DFT results

According to SG4, MgPtRhSc [P4/nmm] has a N(E) within ~0.4 eV of EF of 0.358 states/eV per atom.
According to DFT (LDA), GeSeSnTe₃ [Cmc2₁] has a N(E) within ~0.4 eV of EF of 0.355 states/eV per atom.